DFT results

According to optB88-vdW, the ordered Ba₀.₅Sr₀.₅O (110) surface [P4/mmm] (10.9 Å film) has a calculated minimum direct energy gap of 1.887 eV. At the r²SCAN+D3(BJ) level, a two-dimensional (2D) nanosheet of ordered GaTe₀.₅Se₀.₅ [P6₃mc] (1 layer) (remark: doubtful) shows a conduction band minimum below the vacuum level of 4.0 eV. According to DFT-r2SCAN, a neutral Te monovacancy (next to 4 Mg) in Mg₂ZnSTe₂ [P3m1] (24-atom cell) has a mean outward NN displacement Δr around the defect of -0.343 angstrom and a maximum host-atom displacement of 0.379 angstrom. At the DFT (LDA) level, As substituting for Sb in Ca3NSb [Pm-3m] (1 in 7) (remark: doubtful: it includes the strain energy of another functional's geometry) shows a ΔE_sub of 0.1 eV. According to RPBE, InGaAlAs₃ [Pmm2] (remark: doubtful: it includes the strain energy of another functional's geometry) has an enthalpy of formation of -0.3 eV per atom. At the DFT-PBE level, a neutral Cu monovacancy in Zr₄CuHg [P4/mmm] (24-atom cell, from the pure elements) shows a defect formation enthalpy ΔHf of 1.0 eV. At the DFT-PBEsol level, the MnFe₆ (100) surface [C2/m] (8.7 Å film) shows an electronic density of states near the Fermi level (within about 0.2 eV) of 1.138 states/eV per atom, a near-EF spin polarization of 14.19 % and a highest spin magnetic moment among all atomic sites of 2.708 μB. At the DFT-PBE level, the HfZr₂Ni₃Al₃ (010) surface [Amm2] (5.9 Å film) shows an electronic density of states near the Fermi level (within about 0.2 eV) of 0.957 states/eV per atom. According to PBEsol+SOC, a two-dimensional (2D) nanosheet of Zr₃ClF₅ has an ionization energy of 4.2 eV. According to DFT (LDA), a substitutional Br impurity at the S site (next to 2 Sn and 1 Zr) in ZrSnS₄ [P2/m] (1 in 16) (remark: doubtful: it includes the strain energy of another functional's geometry) has a ΔE_sub of -1.0 eV. According to SevenNet-0 (machine-learned potential), SrNb₃O₆ [R3m] has an average volume per atom of 12 Å^3/atom. According to DFT-HSE06, a substitutional Cl impurity at the S site (site 1 of 3) in a sheet of ordered PtSe₀.₂₅S₁.₇₅ (1 in 21) (remark: doubtful) has a total spin moment ms of the cell of 1 μB. According to DFT-PBEsol, a neutral Mg vacancy in MgCuAl2 [Cmcm] (32-atom cell, from the pure elements) has a defect formation enthalpy ΔHf of 1.5 eV. At the DFT-PBEsol level, AlB2N3 [P3m1] shows an average volume per atom of 7 Å^3/atom. According to DFT-PBEsol, a neutral O monovacancy (next to 1 W) in Pb₂MoWO₈ [I4̄] (24-atom cell, from the pure elements) has a defect formation enthalpy ΔHf of 5.0 eV. According to PET-MAD-S 1.6 (machine-learned potential), AgSn₂ [I4/mmm] has an average volume per atom of 23 Å^3/atom. At the PET-MAD-S 1.6 (machine-learned potential) level, the (010) surface of CoNiGe2 [Pmc21] (17.8 Å film) shows a specific surface energy of 2.1 J/m^2. According to DFT-PBE, the (111) surface of L12 TiCo3 [Pm-3m] (10.2 Å film) has an electronic density of states near the Fermi level (within about 0.2 eV) of 1.160 states/eV per atom, a near-EF spin polarization of -53.85 % and a highest spin magnetic moment among all atomic sites of 1.299 μB. When HfO2 (phase not stated) is measured, the electron affinity is 2.5 eV. According to HSE06@PBE, the rutile HfO₂ (001) surface (14.6 Å film) has a conduction band minimum below the vacuum level of 1.6 eV. At the DFT-PBE level, the CuInS₂ (112̄0) surface [P6₃/mmc] (7.9 Å film) shows an average nearest-neighbour interatomic distance of 2.254 angstrom, a geometric slab thickness excluding atomic radii of 7.418 angstrom and a smallest interatomic separation of 2.155 angstrom. At the DFT-PBE level, Y₃ScO₆ [R3] shows a lattice constant a of 5.697 angstrom and a unit-cell edge length c of 14.93 angstrom. At the DFT-r2SCAN level, a substitutional P impurity at the N site in Zr₃CN [R3c] (1 in 6) shows a ΔE_sub of 1.8 eV. According to DFT-PBEsol, Li₂La₂Si₃ [Cmcm] has an enthalpy of formation of -0.7 eV per atom. At the DFT-PBEsol level, ordered Sn₀.₁₂₅Si₀.₈₇₅C [Pm] shows a lattice constant a of 5.441 angstrom, a b-axis length of 3.137 angstrom and a unit-cell edge length c of 10.29 angstrom. At the DFT-PBE level, the InZrCN (110) surface [P4/mmm] (9.3 Å film) shows an electronic density of states near the Fermi level (within about 0.2 eV) of 0.214 states/eV per atom. At the PBE0@PBE level, the (010) surface of SnSi2Ge3 [Imm2] (18.2 Å film, hydrogen-capped) shows a calculated bandgap energy of 1.7 eV. According to r²SCAN+rVV10, a substitutional B impurity at the O site in Mg₆SnPbO₂ [I4/mmm] (1 in 6) (remark: doubtful: it includes the strain energy of another functional's geometry) has a ΔE_sub of 7.0 eV. According to DFT-r2SCAN, IrPd₂NiGe₂ [P2₁/m] has an enthalpy of formation of -0.4 eV per atom. According to DFT-PBE, Mg8ZnCdO10 [C2/m] has an average distance from Zn to its 6 nearest neighbors of 2.176 angstrom and an average distance from Cd to its 6 nearest neighbors of 2.285 angstrom. According to rev-vdW-DF2, a substitutional Bi impurity at the Te site (site 1 of 4) in ordered W₀.₅Mo₀.₅Te₂ [P3̄m1] (1 in 24) has a lattice constant a of 3.533 angstrom, an avg. dopant–NN distance (3 neighbors) of 2.874 angstrom and an atomic volume change ΔΩ/Ω0 of -0.178 %. At the DFT-PBE level, the (11-20) surface of Hg3S2Te [P3m1] (8.8 Å film) shows a specific surface energy of 0.1 J/m^2. At the r²SCAN+D3(BJ) level, a two-dimensional (2D) nanosheet of Bi₂Sb₂STe₅ [Pm] (3 layers) (remark: doubtful) shows an ionization energy of 5.3 eV.